First-principles data

* (10-10) Ni$_{6}$Cu$_{3}$Sn$_{2}$Sb surface [P-3m1, No. 164], film 10.8 angstroms in thickness: HSE06 (remark: doubtful: it includes the strain energy of another functional's geometry) surface energy 1.57 J/m²